Simulation summary

compound & space group & functional & interband ε$_{2}$ at 3 eV & interband ε$_{2}$ at 5 eV \\
\hline
Zr2O & P-3m1 & r²SCAN & 11 & 7.6 \\